{"compound": "TaSe2", "system": "sheet, +2% biaxial strain in its plane", "method": "GGA-PBE", "wavenumber of the lowest-lying optical phonon at the Brillouin zone centre (negative if imaginary) [1/cm]": 125.6}
{"compound": "CdSiBi2", "space_group": "I-42d", "method": "AM05", "wavenumber of the lowest-lying optical phonon at the Brillouin zone centre (negative if imaginary) [1/cm]": 11.70}
{"compound": "Pd2AuHg", "space_group": "Fm-3m, #225", "method": "SevenNet-l3i5 (machine-learned potential)", "wavenumber of the lowest-lying optical phonon at the Brillouin zone centre (negative if imaginary) [1/cm]": 92.27}
{"compound": "ordered Cd0.5Zn0.5Se", "space_group": "R3m, #160", "method": "LDA", "wavenumber of the lowest-lying optical phonon at the Brillouin zone centre (negative if imaginary) [1/cm]": 29.03}
{"compound": "SnSe", "system": "sheet, -2% biaxial strain in its plane", "method": "GGA-PBEsol", "wavenumber of the lowest-lying optical phonon at the Brillouin zone centre (negative if imaginary) [1/cm]": 45.67}
{"compound": "CsCl-type TiRu", "system": "+1.2% uniaxial strain along [110]", "method": "PW91", "wavenumber of the lowest-lying optical phonon at the Brillouin zone centre (negative if imaginary) [1/cm]": 209.4}
{"compound": "Sb2Te3", "space_group": "R-3m", "system": "+2% biaxial strain in the (0001) plane", "method": "PBE+D3(BJ)", "wavenumber of the lowest-lying optical phonon at the Brillouin zone centre (negative if imaginary) [1/cm]": 51.81}
{"compound": "Si2GeN4", "space_group": "P2_1/m, #11", "system": "-2% uniaxial strain along [010]", "method": "GFN1-xTB (tight binding)", "wavenumber of the lowest-lying optical phonon at the Brillouin zone centre (negative if imaginary) [1/cm]": 112.6}
{"compound": "wurtzite AlAs", "system": "on the lattice of GaAs", "method": "GGA-PBEsol", "wavenumber of the lowest-lying optical phonon at the Brillouin zone centre (negative if imaginary) [1/cm]": 67.28}
{"compound": "trigonal Te", "space_group": "P3_121, #152", "method": "PET-MAD-S 1.6+D3(BJ) (machine-learned potential)", "wavenumber of the lowest-lying optical phonon at the Brillouin zone centre (negative if imaginary) [1/cm]": 85.95}
{"compound": "NbSeTe", "space_group": "P-6m2, #187", "method": "PBE+D3(BJ)", "wavenumber of the lowest-lying optical phonon at the Brillouin zone centre (negative if imaginary) [1/cm]": 21.71}
{"compound": "ordered AlSe0.5S0.5", "space_group": "P6_3mc, #186", "method": "PBEsol+D3", "wavenumber of the lowest-lying optical phonon at the Brillouin zone centre (negative if imaginary) [1/cm]": 28.72}
{"compound": "Mg4GeSiO8", "space_group": "P3m1, #156", "method": "MACE-MPA-0 (machine-learned potential)", "wavenumber of the lowest-lying optical phonon at the Brillouin zone centre (negative if imaginary) [1/cm]": 131.5}
{"compound": "CdHgSeTe", "space_group": "P3m1, #156", "method": "revPBE+D3(BJ)", "wavenumber of the lowest-lying optical phonon at the Brillouin zone centre (negative if imaginary) [1/cm]": 11.65}
{"compound": "CdHgSTe", "space_group": "P3m1, #156", "method": "GGA-PBE", "wavenumber of the lowest-lying optical phonon at the Brillouin zone centre (negative if imaginary) [1/cm]": 22.63}
{"compound": "InAl2P3", "space_group": "P3m1, #156", "system": "+2% uniaxial strain along [1-100], other dimensions held", "method": "GGA-PBE", "wavenumber of the lowest-lying optical phonon at the Brillouin zone centre (negative if imaginary) [1/cm]": 65.51, "ε_∞ (isotropic average)": 9.038, "direction-averaged n(0)": 3.006}